- SiO2(101) (α-cristobalite, 4.9 single silanols/nm²), gain peak (mostly the antisymmetric C-H stretch of CH3 bonded to N) in the infrared difference spectrum (after less before, reacting groups only, field normal to the surface, 20 cm-1 line width) of the step La-O-H* + Hf(NMe2)4 → La-O-Hf(NMe2)3* + HNMe2 (earlier: LaCp3 binds at O-H and loses Cp as CpH, then H2O replaces the grafted group's Cp with OH, releasing CpH (twice)), simulation cell of 1.6 nm²: r2SCAN+rVV10 (remark: not checked against measurements; other bonds also changed, which the equation doesn't show; the product may have lower forms) height-matched single-line IR intensity gained per simulation cell 13 km/mol
- 2×1-reconstructed (100) face of silicon with each row consisting of identically oriented OH–Si–Si–H dimers, gain peak (mostly the antisymmetric deformation of CH3 bonded to N) in the infrared difference spectrum (after less before, reacting groups only, field normal to the surface, 20 cm-1 line width) of the step O-H* + Hf(NEtMe)4 → O-Hf(NEtMe)3* + HNEtMe, simulation cell of 1.2 nm²: r2SCAN+rVV10 (remark: not checked against measurements; the product may have lower forms) height-matched single-line IR intensity gained per simulation cell 7.3 km/mol
- hydroxylated (-111) face of monoclinic-phase HfO2 with singly coordinated OH at 2.3 nm⁻² and bridging OH at 2.3 nm⁻², gain peak (mostly the symmetric stretch of H bonded to Hf and Si) in the infrared difference spectrum (after less before, reacting groups only, field normal to the surface, 20 cm-1 line width) of the step O-H* + SiH3(NSi2H6) → O-SiH3* + disilazane, simulation cell of 1.3 nm²: r2SCAN+rVV10 (remark: not checked against measurements; the product may have lower forms) height-matched single-line IR intensity gained per simulation cell 99 km/mol
- β-Si3N4(0001) with surface densities of 6.0 nm⁻² for NH2 and 6.0 nm⁻² for NH, gain peak (mostly the bend of NH bonded to Hf and Si) in the infrared difference spectrum (after less before, reacting groups only, field normal to the surface, 20 cm-1 line width) of the step N-Hf(NH2)(NEtMe)2* + NH3 → N-Hf(NH2)2(NEtMe)* + HNEtMe (earlier: Hf(NEtMe)4 binds at N-H and loses NEtMe as HNEtMe, then NH3 replaces the grafted group's NEtMe with NH2, releasing HNEtMe), simulation cell of 1.5 nm²: r2SCAN+rVV10 (remark: not checked against measurements; the product may have lower forms) height-matched single-line IR intensity gained per simulation cell 79 km/mol
- clean Si0.75Ge0.25(001)-2×1 slab, gain peak (mostly the Si-H stretch of SiH bonded to three Si) in the infrared difference spectrum (after less before, reacting groups only, field normal to the surface, 20 cm-1 line width) of the step AsH3(g) → AsH2* + H* (at the two atoms of one dimer (bare Si and bare Si)), simulation cell of 2.4 nm²: r2SCAN+rVV10 (remark: not checked against measurements; the product may have lower forms) height-matched single-line IR intensity gained per simulation cell 13 km/mol
- uncovered (111) face of iridium, gain peak (mostly the antisymmetric N-C stretch of CH3 bonded to N) in the infrared difference spectrum (after less before, reacting groups only, field normal to the surface, 20 cm-1 line width) of the step Ti(NMe2)4 → Ti(NMe2)3* + NMe2*, simulation cell of 1.0 nm²: r2SCAN+rVV10 (remark: not checked against measurements; the product may have lower forms) height-matched single-line IR intensity gained per simulation cell 1.9 km/mol
- hydroxylated α-Al2O3(0001) slab bearing 15.3 bridging OH per square nanometer of surface, gain peak (mostly the O-H stretch of OH bonded to two Al) in the infrared difference spectrum (after less before, reacting groups only, field normal to the surface, 20 cm-1 line width) of the step O-H* + O-SiMe2(NMe2)* → (O)2SiMe2* + HNMe2 (earlier: SiMe2(NMe2)2 binds at O-H and loses NMe2 as HNMe2), simulation cell of 1.4 nm²: r2SCAN+rVV10 (remark: not checked against measurements; the product may have lower forms) height-matched single-line IR intensity gained per simulation cell 5.1 km/mol